When Cu2CdGeTe4 [I-42m] (+1.5% shear strain between [110] and [001]) is calculated with DFT-r2SCAN, the E_strain is 0.609 meV atom⁻¹ and the stress in shear is 0.455 GPa. When TiBr2Cl [No. 38] (-0.5% biaxial strain in the (100) plane) is calculated with r2SCAN+D3(BJ), the E_strain is 0.310 meV atom⁻¹ and the mean biaxial stress (tension positive) is -0.166 GPa. We ran DFT-PBEsol on In2Si2O7 [No. 12] (-1.6% uniaxial strain along [001]) and found that its E_strain is 1.524 meV atom⁻¹ and its tension-positive uniaxial stress is -2.255 GPa. We ran PET-OMAD-S (machine-learned potential) on CrB-type VB (-4.5% uniaxial strain along [010], other dimensions held) and found that its E_strain is 36.76 meV atom⁻¹ and its tension-positive uniaxial stress is -31.91 GPa. When CsGdO2 [P63/mmc] (+3% biaxial strain in the (0001) plane) is calculated with MACE-MPA-0+D3(BJ) (machine-learned potential), the E_strain is 19.45 meV atom⁻¹ and the mean biaxial stress (tension positive) is 5.320 GPa. When HfZrV6Ge4 [No. 38] (-2.4% biaxial strain in the (001) plane) is calculated with DFT-HSE06, the E_strain is 18.60 meV atom⁻¹ and the mean biaxial stress (tension positive) is -8.324 GPa. We ran r2SCAN+D3(BJ) on CF2OS [No. 14] (-0.75% biaxial strain in the (010) plane) and found that its E_strain is 0.124 meV atom⁻¹ and its mean biaxial stress (tension positive) is -0.179 GPa. When LiCdI3 [No. 12] (+0.8% uniaxial strain along [100]) is calculated with rev-vdW-DF2, the E_strain is 0.126 meV atom⁻¹ and the tension-positive uniaxial stress is 0.137 GPa. When CoPd [No. 51] (+1.5% biaxial strain in the (001) plane) is calculated with MEAM (force field), the E_strain is 9.855 meV atom⁻¹ and the mean biaxial stress (tension positive) is 7.845 GPa. We ran MEAM (force field) on Ni5Cu [No. 187] (-0.75% biaxial strain in the (0001) plane) and found that its E_strain is 1.623 meV atom⁻¹ and its mean biaxial stress (tension positive) is -3.199 GPa. We ran PET-OMat-S (machine-learned potential) on HfCoSi [No. 62] (+2.4% biaxial strain in the (001) plane) and found that its E_strain is 13.52 meV atom⁻¹ and its mean biaxial stress (tension positive) is 6.013 GPa. When Ca4Mg4Si3Ge [No. 107] (+1% biaxial strain in the (001) plane) is calculated with DFT-r2SCAN, the E_strain is 1.375 meV atom⁻¹ and the mean biaxial stress (tension positive) is 0.977 GPa. When ZnTl3AsSe4 [P1] (-0.5% biaxial strain in the (001) plane) is calculated with CHGNet 0.3.0 (machine-learned potential) (remark: doubtful: it relaxed to a cell whose proportions differ from the given one's by over 8%), the E_strain is -0.002 meV atom⁻¹ and the mean biaxial stress (tension positive) is -0.041 GPa. We ran SevenNet-0 (machine-learned potential) on YCu2O4 [No. 88] (-1.5% biaxial strain in the (001) plane) and found that its E_strain is 3.931 meV atom⁻¹ and its mean biaxial stress (tension positive) is -3.851 GPa. We ran DFT-r2SCAN on zircon-type LuVO4 (-0.5% uniaxial strain along [110]) and found that its E_strain is 0.177 meV atom⁻¹ and its tension-positive uniaxial stress is -0.425 GPa. When TaNbO5 [No. 6] (+0.8% biaxial strain in the (001) plane) is calculated with PET-OMat-S (machine-learned potential), the E_strain is 2.328 meV atom⁻¹ and the mean biaxial stress (tension positive) is 3.302 GPa.